{"formula": "Ag3Ni5", "sg": "Cmmm", "xc": "DFT-r2SCAN", "density of states within about 0.4 eV of the Fermi level [states/eV per atom]": 1.058, "spin polarisation near the Fermi level [%]": -69.85, "largest spin moment on one atom [μB]": 0.737}
{"formula": "Al3BaPd2", "sg": "P6/mmm", "case": "Ni on the Pd site (Ni_Pd), substituted fraction x = 1/12", "xc": "DFT-PBEsol", "density of states within about 0.4 eV of the Fermi level [states/eV per atom]": 0.628}
{"formula": "Al7Co2Cu2Ni3", "sg": "Amm2", "xc": "DFT-PBEsol", "density of states within about 0.4 eV of the Fermi level [states/eV per atom]": 0.392}
{"formula": "CaFe2Si2", "sg": "I4/mmm", "xc": "DFT (LDA)", "density of states within about 0.4 eV of the Fermi level [states/eV per atom]": 0.880, "spin polarisation near the Fermi level [%]": -46.58, "largest spin moment on one atom [μB]": 1.426}
{"formula": "C7Si5", "sg": "Pmm2", "case": "P on the Si site (P_Si) (site 4 of 5), substituted fraction x = 1/20", "xc": "GFN1-xTB (tight binding)", "density of states within about 0.4 eV of the Fermi level [states/eV per atom]": 0.115}
{"formula": "C2SbSnZr4", "sg": "P-6m2", "case": "neutral H interstitial (H_i), 32-atom host supercell", "xc": "BEEF-vdW", "density of states within about 0.4 eV of the Fermi level [states/eV per atom]": 0.428}
{"formula": "ZrTaMo2S8", "sg": "P-6m2", "case": "neutral Mo-on-S antisite (site 2 of 4), 36-atom cell", "xc": "rev-vdW-DF2", "density of states within about 0.4 eV of the Fermi level [states/eV per atom]": 0.462}
{"formula": "CuF6NiTl2", "sg": "P4/mmm", "xc": "DFT-HSE06", "remark": "not the ground state", "density of states within about 0.4 eV of the Fermi level [states/eV per atom]": 0.000, "largest spin moment on one atom [μB]": 1.819}
{"formula": "Ta2Si (ditantalum silicide)", "sg": "I4/mcm", "case": "Sn on the Si site (Sn_Si), substituted fraction x = 1/8", "xc": "r2SCAN+SOC", "density of states within about 0.4 eV of the Fermi level [states/eV per atom]": 0.507}
{"formula": "MnRh2Si", "sg": "I4/mmm", "xc": "DFT-PBEsol", "density of states within about 0.4 eV of the Fermi level [states/eV per atom]": 0.483, "spin polarisation near the Fermi level [%]": 17.97, "largest spin moment on one atom [μB]": 3.547}
{"formula": "Nb3Ru8TaTi4", "sg": "R-3m", "case": "W on the Ti site (W_Ti) (site 1 of 2), 25% W doping", "xc": "DFT-r2SCAN", "density of states within about 0.4 eV of the Fermi level [states/eV per atom]": 0.691}
{"formula": "infinite-layer LaNiO2", "xc": "DFT-r2SCAN", "density of states within about 0.4 eV of the Fermi level [states/eV per atom]": 0.138, "spin polarisation near the Fermi level [%]": 44.66, "largest spin moment on one atom [μB]": 0.894}
{"formula": "Sr2HfPt4Ge3", "sg": "C222", "case": "Co substituting for Pt (site 1 of 3), 1 in 12", "xc": "r2SCAN+rVV10", "density of states within about 0.4 eV of the Fermi level [states/eV per atom]": 0.502, "spin polarisation near the Fermi level [%]": 2.05, "net spin moment of the cell [μB]": 1.634, "largest spin moment on one atom [μB]": 1.524}
{"formula": "Bi2FeZr6", "sg": "P31m", "case": "neutral Zr on the Bi site (Zr_Bi), 27-atom host supercell", "xc": "DFT-r2SCAN", "density of states within about 0.4 eV of the Fermi level [states/eV per atom]": 0.972}
{"formula": "Al2CMo3", "sg": "P4132", "case": "In on the Al site (In_Al), substituted fraction x = 1/8", "xc": "DFT-r2SCAN", "density of states within about 0.4 eV of the Fermi level [states/eV per atom]": 0.618}
{"formula": "CoFe3Nb2", "sg": "R-3m", "xc": "DFT-HSE06", "density of states within about 0.4 eV of the Fermi level [states/eV per atom]": 0.640, "spin polarisation near the Fermi level [%]": 55.00, "largest spin moment on one atom [μB]": 3.188}
{"formula": "CoCuIn8Pd2", "sg": "I4/mmm", "xc": "DFT-PBEsol", "density of states within about 0.4 eV of the Fermi level [states/eV per atom]": 0.455, "highest zone-centre vibration of the computed cell [cm⁻¹]": 199.3}
{"formula": "Pd4CuIn3", "sg": "P4/mmm", "xc": "DFT-r2SCAN", "density of states within about 0.4 eV of the Fermi level [states/eV per atom]": 0.312}
{"formula": "Co5Ir2Ru3", "sg": "P3m1", "xc": "optPBE-vdW", "density of states within about 0.4 eV of the Fermi level [states/eV per atom]": 1.105, "spin polarisation near the Fermi level [%]": -10.62, "largest spin moment on one atom [μB]": 1.639}
{"formula": "Ag2Al7SrY2", "sg": "C2/m", "case": "neutral Y on the Ag site (Y_Ag), 36-atom host supercell", "xc": "DFT-PBEsol", "density of states within about 0.4 eV of the Fermi level [states/eV per atom]": 0.429}
{"formula": "TaNbWCo9", "sg": "Amm2", "xc": "DFT-HSE06", "density of states within about 0.4 eV of the Fermi level [states/eV per atom]": 0.483}
{"formula": "Ti4Hf2Ir4Co2AlGa3", "sg": "Fmm2", "xc": "DFT-HSE06", "remark": "doubtful: it relaxed to a cell whose proportions differ from the given one's by over 8%", "density of states within about 0.4 eV of the Fermi level [states/eV per atom]": 0.390, "energy of mixing from Ti2HfIr2CoAl2 and Ti2HfIr2CoGa2 in the P-4m2 structure [meV/atom]": -0.204}
{"formula": "AgGa3Ge4Sr2", "sg": "P-4m2", "case": "neutral Ga vacancy (V_Ga) (5-fold site), 30-atom host supercell", "xc": "DFT-PBEsol", "density of states within about 0.4 eV of the Fermi level [states/eV per atom]": 0.354}
{"formula": "Ca2Mg5Y", "sg": "I4/mmm", "case": "neutral Ca vacancy (V_Ca), 32-atom host supercell", "xc": "DFT-PBEsol", "density of states within about 0.4 eV of the Fermi level [states/eV per atom]": 0.747}
{"formula": "YB6", "sg": "Pm-3m", "case": "Er substituting for Y, 1 in 4", "xc": "DFT-PBEsol", "density of states within about 0.4 eV of the Fermi level [states/eV per atom]": 0.311, "spin polarisation near the Fermi level [%]": -64.95, "net spin moment of the cell [μB]": 2.185, "largest spin moment on one atom [μB]": 2.294}
{"formula": "Ag2Cu3", "sg": "P4/nmm", "case": "Cd on the Ag site (Cd_Ag) (13-fold site), substituted fraction x = 1/16", "xc": "r2SCAN+rVV10", "density of states within about 0.4 eV of the Fermi level [states/eV per atom]": 0.281}
{"formula": "CHfMoN", "sg": "P31m", "case": "In on the Mo site (In_Mo) (3-fold site), substituted fraction x = 1/9", "xc": "DFT-PBEsol", "density of states within about 0.4 eV of the Fermi level [states/eV per atom]": 0.335}
{"formula": "GaTi2Zn", "sg": "P4/mmm", "xc": "DFT-HSE06", "density of states within about 0.4 eV of the Fermi level [states/eV per atom]": 0.607}
{"formula": "MoNbSi", "sg": "P31m", "xc": "r2SCAN+SOC", "density of states within about 0.4 eV of the Fermi level [states/eV per atom]": 0.389}
{"formula": "Mo2NbW5", "sg": "C2/m", "case": "neutral H interstitial (H_i), 24-atom host supercell", "xc": "DFT-r2SCAN", "density of states within about 0.4 eV of the Fermi level [states/eV per atom]": 0.436}
{"formula": "Al4TaTi", "sg": "I-4m2", "case": "Sn on the Al site (Sn_Al) (next to 8 Al and 4 Ti), substituted fraction x = 1/16", "xc": "DFT-PBEsol", "density of states within about 0.4 eV of the Fermi level [states/eV per atom]": 0.515}
{"formula": "La4PoTe3", "sg": "Pm-3m", "case": "Sn on the Po site (Sn_Po), substituted fraction x = 1/4", "xc": "optB88-vdW", "density of states within about 0.4 eV of the Fermi level [states/eV per atom]": 0.756}